Relaxed structures from a DFT study of Ga on Zr's site next to La on Zr's site in ZrO2 (P21/c)

They can include metastable forms and reference structures, such as a clean host or a free molecule. Learned potentials proposed many of the starting structures, and made any amorphous part.

A periodic cell (GaLaO96Zr46, charge -2), relaxed in HSE06:
144
Lattice="-4.2653 -10.3944 -5.2491 4.2653 -10.3944 5.2491 -11.1837 5.1972 5.2491" pbc="T T T"
Zr -3.375 -10.16 -3.716
O -4.956 -9.068 -2.735
O -4.51 -11.732 -2.486
O -4.483 -6.555 -2.496
O -2.616 -14.69 -1.837
O -7.77 -9.51 -1.812
O -2.621 -9.48 -1.849
O -2.625 -4.303 -1.839
Zr -6.061 -10.619 -1.51
Zr -6.045 -5.419 -1.532
Zr -3.845 -13.219 -1.109
Zr -8.955 -8.005 -1.096
Zr -3.803 -8.007 -1.083
O -2.096 -17.29 -0.787
O -7.257 -12.122 -0.803
O -2.22 -12.054 -0.791
O -12.309 -6.919 -0.781
O -7.241 -6.907 -0.787
O -2.112 -6.868 -0.783
O -0.274 -9.08 -0.234
O -0.176 -19.528 -0.087
O -0.256 -14.38 -0.129
O -5.401 -14.349 -0.128
O -10.517 -9.123 -0.117
O -5.379 -9.131 -0.112
O -10.508 -3.921 -0.134
O -5.388 -3.944 -0.115
O -0.224 -3.921 -0.132
O -4.957 -11.666 0.135
O -4.923 -6.467 0.137
O -10.021 -6.447 0.119
O -3.08 -13.913 0.779
O -8.193 -8.686 0.792
O -3.043 -8.699 0.793
O -13.314 -3.504 0.786
O -8.194 -3.484 0.807
O -3.061 -3.521 0.807
Zr -1.337 -17.98 1.1
Zr -6.521 -12.801 1.097
Zr -1.403 -12.812 1.085
Zr -11.618 -7.565 1.092
Zr -6.495 -7.572 1.11
Zr -1.302 -7.609 1.099
Zr -11.631 -2.361 1.093
Zr -6.495 -2.363 1.112
Zr -1.365 -2.386 1.113
La 1.086 -10.352 1.446
Zr -4.262 -15.399 1.521
Zr 0.898 -15.375 1.509
Zr -9.394 -10.175 1.525
Zr -4.26 -10.177 1.531
Zr -9.394 -4.971 1.53
Zr -4.254 -4.992 1.547
Zr 0.912 -4.964 1.511
Zr -4.254 0.218 1.53
O -2.542 -16.494 1.834
O -7.691 -11.294 1.823
O -2.571 -11.295 1.827
O -12.85 -6.089 1.827
O -2.539 -6.122 1.839
O -7.684 -0.857 1.806
O -2.558 -0.897 1.848
O -7.687 -6.095 1.857
O -5.796 -14.258 2.492
O -0.694 -14.318 2.484
O -5.832 -9.052 2.506
O -10.965 -9.05 2.499
O -5.819 -3.861 2.514
O -0.68 -3.875 2.494
O -10.95 -3.835 2.465
O -5.815 1.352 2.506
O -0.726 -9.035 2.571
O -5.34 -16.924 2.738
O -10.509 -6.514 2.707
O -0.176 -6.533 2.729
O -10.514 -1.273 2.74
O -5.361 -1.331 2.744
O -0.328 -11.853 2.779
O -10.493 -11.703 2.753
O -5.373 -11.735 2.751
O -5.371 -6.53 2.773
O -3.488 -14.703 3.417
O -8.551 -14.611 3.395
O -8.629 -9.499 3.392
O -3.528 -9.523 3.431
O -3.484 -4.322 3.417
O -8.64 0.913 3.402
O 1.773 -9.494 3.54
O -8.661 -4.319 3.451
Zr -6.923 -15.792 3.711
Zr -12.092 -10.626 3.72
Zr -6.931 -10.612 3.722
Zr -1.789 -10.606 3.716
Zr -12.109 -5.422 3.701
Zr -1.77 -5.45 3.708
Zr -12.095 -0.188 3.723
Zr -6.922 -0.198 3.701
Zr -6.959 -5.454 3.78
Zr -9.824 -13.217 4.144
Zr 0.484 -8.07 4.134
Zr -9.87 -8.035 4.13
Zr -9.832 -2.769 4.13
Zr -9.814 2.417 4.139
Zr -4.681 -13.205 4.15
Zr 0.44 -13.234 4.163
Zr -4.719 -8.003 4.177
Zr -4.699 -2.845 4.155
O -8.088 -1.672 4.39
O -8.136 -12.067 4.472
O -2.983 -12.108 4.462
O 2.139 -12.112 4.493
O -8.205 -6.881 4.501
O -2.987 -6.912 4.453
O -6.307 -9.132 5.127
O -6.279 -3.955 5.134
O -1.108 -9.148 5.15
O -11.105 -6.621 5.212
O -10.944 -11.681 5.375
O -0.656 -11.661 5.384
O -5.792 -11.645 5.37
O -5.829 -6.525 5.413
O -0.651 -6.475 5.357
O -5.775 -1.255 5.358
O -10.953 -1.239 5.355
O -10.98 3.909 5.443
O -9.114 -8.712 6.011
O -3.927 -8.685 6.032
O -3.953 -3.511 6.029
O -9.055 -3.281 5.993
O -9.073 1.729 6.045
O 1.204 -8.673 6.076
Ga -7.453 -7.752 6.212
Zr -2.218 -7.573 6.338
Zr -7.343 -2.352 6.333
Zr -5.161 -10.12 6.775
Zr -5.181 -5.044 6.799
O -8.574 -11.287 7.091
O -3.387 -6.074 7.067
O -8.535 -0.832 7.055
O -8.169 -6.302 7.183
O -6.692 -8.918 7.704
O -6.683 -3.826 7.764
O -5.927 -6.332 8.274
Zr -7.725 -5.491 9.012

A periodic cell (GaLaO96Zr46, charge -2), relaxed in DD-r2SCAN (20.6% exact exchange):
144
Lattice="-4.2734 -10.3983 -5.2344 4.2734 -10.3983 5.2344 -11.1317 5.1992 5.2344" pbc="T T T"
Zr -3.383 -10.168 -3.703
O -4.962 -9.067 -2.721
O -4.501 -11.736 -2.485
O -4.474 -6.557 -2.497
O -2.636 -14.721 -1.809
O -7.775 -9.537 -1.787
O -2.64 -9.506 -1.824
O -2.644 -4.326 -1.812
Zr -6.05 -10.616 -1.505
Zr -6.035 -5.415 -1.527
Zr -3.843 -13.218 -1.105
Zr -8.938 -8.002 -1.094
Zr -3.799 -8.003 -1.081
O -2.075 -17.322 -0.81
O -7.223 -12.15 -0.822
O -2.202 -12.081 -0.811
O -12.26 -6.948 -0.801
O -7.209 -6.934 -0.805
O -2.095 -6.89 -0.803
O -0.284 -9.083 -0.227
O -0.184 -19.538 -0.082
O -5.397 -14.357 -0.12
O -0.265 -14.383 -0.122
O -10.497 -9.129 -0.111
O -5.373 -9.135 -0.104
O -10.488 -3.922 -0.126
O -5.384 -3.945 -0.107
O -0.234 -3.922 -0.123
O -4.937 -11.667 0.129
O -4.904 -6.465 0.13
O -9.987 -6.444 0.114
O -3.09 -13.891 0.799
O -8.187 -8.662 0.812
O -3.049 -8.677 0.81
O -13.294 -3.478 0.807
O -8.19 -3.458 0.833
O -3.071 -3.494 0.828
Zr -1.329 -17.99 1.095
Zr -6.498 -12.81 1.095
Zr -1.393 -12.819 1.083
Zr -11.582 -7.572 1.089
Zr -6.473 -7.579 1.107
Zr -1.293 -7.617 1.094
Zr -11.594 -2.366 1.09
Zr -6.473 -2.368 1.11
Zr -1.357 -2.391 1.11
La 1.104 -10.362 1.432
Zr -4.246 -15.408 1.516
Zr 0.897 -15.383 1.506
Zr -9.365 -10.183 1.519
Zr -4.245 -10.184 1.528
Zr -9.365 -4.978 1.528
Zr -4.239 -4.998 1.543
Zr 0.913 -4.971 1.506
Zr -4.238 0.215 1.523
O -2.513 -16.475 1.808
O -7.646 -11.272 1.797
O -2.541 -11.275 1.802
O -12.79 -6.064 1.799
O -7.643 -6.072 1.834
O -2.51 -6.1 1.814
O -2.527 -0.871 1.823
O -7.639 -0.83 1.779
O -5.778 -14.26 2.492
O -0.693 -14.319 2.484
O -10.933 -9.051 2.498
O -5.815 -9.052 2.507
O -5.804 -3.862 2.516
O -0.678 -3.874 2.494
O -10.918 -3.835 2.465
O -5.798 1.354 2.504
O -0.719 -9.036 2.565
O -5.309 -16.933 2.724
O -10.448 -11.712 2.738
O -5.342 -11.741 2.737
O -10.462 -6.52 2.695
O -0.159 -6.537 2.713
O -10.469 -1.278 2.725
O -5.33 -1.334 2.73
O -0.31 -11.857 2.764
O -5.34 -6.535 2.756
O -3.486 -14.733 3.431
O -8.529 -14.634 3.404
O -8.611 -9.528 3.404
O -3.523 -9.55 3.444
O -3.482 -4.348 3.429
O -8.626 0.883 3.419
O 1.764 -9.525 3.55
O -8.65 -4.353 3.477
Zr -6.889 -15.792 3.701
Zr -12.044 -10.622 3.708
Zr -6.897 -10.608 3.713
Zr -1.769 -10.604 3.704
Zr -12.06 -5.417 3.69
Zr -1.752 -5.446 3.698
Zr -12.045 -0.178 3.71
Zr -6.89 -0.194 3.691
Zr -6.922 -5.452 3.771
Zr -9.785 -13.215 4.133
Zr -4.655 -13.204 4.139
Zr 0.497 -8.068 4.118
Zr -9.827 -8.034 4.119
Zr -9.791 -2.763 4.119
Zr -4.674 -2.839 4.143
Zr -9.773 2.422 4.13
Zr 0.45 -13.231 4.152
Zr -4.693 -7.999 4.167
O -8.024 -1.711 4.35
O -8.079 -12.092 4.44
O -2.941 -12.137 4.43
O -2.944 -6.94 4.42
O 2.165 -12.138 4.461
O -8.142 -6.912 4.474
O -1.093 -9.151 5.139
O -6.287 -9.128 5.125
O -6.253 -3.957 5.128
O -11.05 -6.619 5.192
O -5.749 -11.641 5.349
O -0.621 -6.475 5.333
O -5.734 -1.252 5.337
O -10.897 -1.232 5.329
O -10.888 -11.679 5.353
O -0.628 -11.662 5.362
O -5.778 -6.52 5.386
O -10.922 3.913 5.422
O -9.083 -8.687 6.018
O -3.911 -8.663 6.037
O -3.939 -3.486 6.032
O -9.038 -3.24 6.009
O 1.205 -8.651 6.078
O -9.045 1.758 6.052
Ga -7.411 -7.767 6.193
Zr -2.187 -7.58 6.32
Zr -7.298 -2.358 6.318
Zr -5.124 -10.127 6.757
Zr -5.142 -5.05 6.776
O -8.506 -11.263 7.049
O -3.334 -6.051 7.026
O -8.461 -0.798 7.01
O -8.086 -6.29 7.138
O -6.656 -8.918 7.69
O -6.645 -3.828 7.749
O -5.868 -6.341 8.245
Zr -7.666 -5.491 8.986

A periodic cell (GaLaO96Zr46, charge -2), relaxed in r2SCAN:
144
Lattice="-4.2817 -10.4501 -5.2588 4.2817 -10.4501 5.2588 -11.1779 5.2251 5.2588" pbc="T T T"
Zr -3.392 -10.213 -3.723
O -4.98 -9.111 -2.734
O -4.51 -11.795 -2.497
O -4.483 -6.59 -2.507
O -2.644 -14.798 -1.814
O -7.8 -9.587 -1.79
O -2.649 -9.558 -1.827
O -2.649 -4.349 -1.817
Zr -6.068 -10.673 -1.51
Zr -6.052 -5.446 -1.531
Zr -3.857 -13.288 -1.113
Zr -8.97 -8.047 -1.1
Zr -3.814 -8.047 -1.088
O -2.082 -17.411 -0.818
O -7.247 -12.214 -0.83
O -2.208 -12.146 -0.821
O -12.301 -6.987 -0.81
O -7.233 -6.971 -0.814
O -2.102 -6.927 -0.812
O -0.289 -9.13 -0.228
O -0.188 -19.636 -0.084
O -0.27 -14.455 -0.124
O -5.419 -14.429 -0.122
O -10.537 -9.175 -0.112
O -5.396 -9.181 -0.106
O -5.406 -3.966 -0.109
O -10.528 -3.942 -0.127
O -0.238 -3.943 -0.125
O -4.951 -11.724 0.13
O -10.019 -6.475 0.115
O -4.918 -6.496 0.132
O -3.102 -13.957 0.808
O -8.218 -8.702 0.822
O -3.062 -8.717 0.819
O -13.343 -3.49 0.817
O -8.219 -3.472 0.841
O -3.083 -3.508 0.836
Zr -1.333 -18.075 1.103
Zr -6.521 -12.869 1.102
Zr -1.398 -12.879 1.09
Zr -1.297 -7.65 1.102
Zr -11.622 -7.606 1.096
Zr -6.496 -7.612 1.114
Zr -11.634 -2.373 1.097
Zr -6.495 -2.375 1.117
Zr -1.362 -2.399 1.118
La 1.101 -10.408 1.441
Zr -4.266 -15.48 1.521
Zr 0.897 -15.454 1.51
Zr -9.403 -10.23 1.525
Zr -4.264 -10.23 1.533
Zr -9.402 -4.997 1.533
Zr -4.258 -5.018 1.548
Zr 0.912 -4.991 1.511
Zr -4.257 0.22 1.529
O -2.524 -16.554 1.811
O -7.675 -11.325 1.8
O -2.551 -11.326 1.804
O -12.836 -6.089 1.802
O -7.672 -6.097 1.837
O -2.521 -6.127 1.817
O -2.538 -0.872 1.827
O -7.667 -0.832 1.784
O -0.701 -14.389 2.495
O -5.805 -14.331 2.503
O -10.979 -9.095 2.508
O -5.841 -9.096 2.518
O -10.963 -3.853 2.476
O -5.831 -3.88 2.527
O -0.688 -3.893 2.504
O -5.826 1.361 2.515
O -0.729 -9.081 2.576
O -5.328 -17.018 2.738
O -10.499 -6.553 2.709
O -0.16 -6.571 2.726
O -10.505 -1.285 2.739
O -5.348 -1.341 2.744
O -0.31 -11.915 2.777
O -10.485 -11.771 2.752
O -5.361 -11.8 2.751
O -5.359 -6.568 2.772
O -8.565 -14.713 3.428
O -8.648 -9.579 3.425
O -8.66 0.883 3.439
O -3.503 -14.81 3.451
O -3.54 -9.6 3.464
O -8.685 -4.378 3.497
O -3.498 -4.372 3.45
O 1.764 -9.574 3.568
Zr -6.916 -15.875 3.721
Zr -12.09 -10.68 3.727
Zr -6.924 -10.666 3.732
Zr -1.778 -10.661 3.724
Zr -1.76 -5.478 3.716
Zr -12.106 -5.447 3.709
Zr -12.09 -0.184 3.73
Zr -6.916 -0.2 3.711
Zr -6.95 -5.482 3.79
Zr -9.871 -8.077 4.135
Zr 0.491 -8.113 4.136
Zr -9.833 -2.782 4.136
Zr -9.814 2.43 4.147
Zr -9.827 -13.285 4.151
Zr -4.679 -13.274 4.156
Zr 0.445 -13.302 4.169
Zr -4.716 -8.044 4.184
Zr -4.697 -2.858 4.161
O -2.957 -12.2 4.446
O -2.961 -6.977 4.436
O -8.059 -1.725 4.365
O -8.113 -12.157 4.456
O 2.168 -12.202 4.477
O -8.175 -6.952 4.487
O -6.317 -9.177 5.148
O -1.107 -9.197 5.162
O -11.092 -6.65 5.218
O -6.284 -3.979 5.151
O -10.929 -11.736 5.38
O -5.772 -11.699 5.375
O -0.634 -11.719 5.388
O -5.804 -6.555 5.415
O -0.626 -6.507 5.359
O -5.758 -1.258 5.363
O -10.94 -1.239 5.355
O -10.963 3.933 5.447
O -9.125 -8.726 6.049
O -9.078 -3.256 6.041
O -3.932 -8.704 6.07
O 1.203 -8.692 6.11
O -3.961 -3.501 6.067
O -9.085 1.77 6.085
Ga -7.443 -7.801 6.222
Zr -7.331 -2.366 6.35
Zr -2.201 -7.612 6.352
Zr -5.151 -10.175 6.787
Zr -5.173 -5.072 6.807
O -8.501 -0.8 7.038
O -8.544 -11.314 7.077
O -3.355 -6.078 7.055
O -8.129 -6.314 7.166
O -6.69 -8.961 7.725
O -6.682 -3.846 7.785
O -5.9 -6.376 8.281
Zr -7.704 -5.523 9.028
